Computed values

Calculations on LaZrCo2Si2 (P-3m1) with r2SCAN yield a density ρ of 6.329 g/cm³, a mean nearest-neighbor separation of 2.586 Å, a unit-cell parameter a of 4.146 Å, a c of 7.124 Å and an average distance from Si to its 4 nearest neighbors of 2.458 Å.

With r2SCAN, we obtain for VMnCr (Cmmm) (1:1 superlattice) a density ρ of 7.569 g/cm³, a mean nearest-neighbor separation of 2.444 Å, a unit-cell parameter a of 4.022 Å, a unit-cell edge length b of 8.564 Å, a c of 4.023 Å and an average distance from Cr to its 8 nearest neighbors of 2.459 Å.